Q: What does DFT (r2SCAN) give for CoFeMnAs [F-43m]?
A: The enthalpy of formation is -0.05 eV per atom.

Q: What does DFT (r2SCAN) give for YbEuPCl [R-3m]?
A: The enthalpy of formation is -1.92 eV per atom.

Task: estimate the hybrid DFT (HSE06) result for InCs2AsTe [Ima2].
Answer: calculated Eg (direct) 1.94 eV

Task: estimate the DFT (r2SCAN) result for V3SiN [Cmcm].
Answer: crystal density 5.76 g/cc, cohesion energy 5.60 eV per atom and DOS at the Fermi level 0.54 per eV per atom

Q: What does hybrid DFT (HSE06) give for HfLuO3F [P-1]?
A: The enthalpy of formation is -3.76 eV per atom.

Task: estimate the DFT (r2SCAN) result for WCsIF6 [R3m].
Answer: net magnetic moment μ 0.00 μB per atom

Q: What does r2SCAN+rVV10 give for elpasolite LuNaCs2Cl6?
A: The net magnetic moment μ is 0.00 μB per atom.

Task: estimate the r2SCAN+rVV10 result for TcAc2O4 [I4/mmm].
Answer: enthalpy of formation -2.94 eV per atom

Task: estimate the DFT (r2SCAN) result for Ga6TiMg [Fm-3m].
Answer: crystal density 6.24 g/cc, E_hull (compound itself excluded from the hull) 133 meV per atom, cohesion energy 3.05 eV per atom and DOS at the Fermi level 0.53 per eV per atom

Q: What does DFT (r2SCAN) give for CaH3N [P21/c]?
A: The calculated bandgap is 4.02 eV.

Q: What does r2SCAN+U give for Fe2CoBa2O7 [P-421m]?
A: The net magnetic moment μ is 0.42 μB per atom.

Q: What does r2SCAN+D4 give for (C2H6O)2(Br2) [C2/m]?
A: The enthalpy of formation is -0.29 eV per atom.